Formula & System & Theory & Remark & Ground-state QTAIM charge of Ir [e] & Bader charge of Ir with the core hole (hole charge included) [e] \\
\hline
bare Ir(111) & surface Ir atom (bonded to H and 9 Ir; level with the adsorbate-free surface's top heavy atom; one of 4 alike) beside reacted SiH3(NEt2) (split into C4H10NSi (on Ir) and 3 × H (on Ir)), coverage 0.98 per nm² & r²SCAN on r²SCAN+rVV10 geometries & other products may be lower & -0.04 & -0.19 \\